Simulation summary

When a C atom (bonded to 2 C and Si) of gaseous trimethoxy(phenyl)silane (SiPh(OMe)3) (isolated molecule) is calculated with r²SCAN on r²SCAN+rVV10 geometries, the Bader charge of C (ground state) is -0.70 e and the Bader charge of C (with the core hole, counting its charge) is -1.48 e.

When the gas-phase dissociation MeSO3H⁺ → CH2SO2OH + H⁺ (parent molecule: methanesulfonic acid) is calculated with ωB97M-V//ωB97X-D3(BJ) (remark: not checked against measurements), the dissociation energy at 0 K is 7.06 eV.

We ran DFT-HSE06 on amorphous indium tungsten zinc oxide with In:W:Zn = 3:1:2 (remark: a learned potential made the glass; not checked against measurements) and found that its mean electron effective mass is 0.365 m_e.

When Mg2Ir5AlB2 (P4/mbm) (r2SCAN structure) is calculated with DFT-r2SCAN, the ballistic conductance per area (across the (001) plane) is 0.645 ×10¹⁵ S/m², the ballistic conductance per area (across the (100) plane) is 0.375 ×10¹⁵ S/m², the ballistic conductance per area (across the (110) plane) is 0.358 ×10¹⁵ S/m², the ballistic conductance per area (across the (101) plane) is 0.628 ×10¹⁵ S/m² and the ballistic conductance per area (across the (111) plane) is 0.616 ×10¹⁵ S/m².

We ran r²SCAN + transition-state theory with r²SCAN vibrations on Si_Ni–V_Ni defect complex in Ni₃Si (Pm3̄m, No. 221) (remark: this method missed its lab check on diffusion in compounds; uses lower magnetic states in which it wasn't relaxed) and found that its log10 of the defect's own diffusion coefficient in cm²/s at 300 °C is -12.1.

When the reaction SiH2I* → SiHI* + H* on Si-terminated C54-TiSi2(111) is calculated with rev-vdW-DF2 (remark: not checked against measurements), the reaction energy (each species adsorbed separately) is -0.16 eV.

We ran scalar-relativistic CCSD(T) on an isolated pair of neutral Mg and Ba atoms (lowest electronic state found, head-on collision, by centre-of-mass energy) (remark: not checked against measurements) and found that its distance of closest approach (at 1 eV) is 2.962 Å, its distance of closest approach (at 3 eV) is 2.357 Å, its distance of closest approach (at 10 eV) is 1.824 Å, its distance of closest approach (at 30 eV) is 1.455 Å, its distance of closest approach (at 100 eV) is 1.070 Å and its distance of closest approach (at 300 eV) is 0.789 Å.

When the rearranged fluorinated β-Ga₂O₃(010) surface (terminal and bridging F) at an adsorbed HF coverage of 1.5 nm⁻² (periodic surface cell, 1.37 nm² in area) is calculated with r²SCAN+rVV10 (remark: a rebuilt layer, which a real surface needn't reach; from a provisional projection), the mean ICOHP of the intact back bonds to F, O before the modification (surface Ga bonded to 1 F of the added atoms) is -4.77 eV and the mean ICOHP of the intact back bonds to F, O after the modification (surface Ga bonded to 1 F of the added atoms) is -3.85 eV.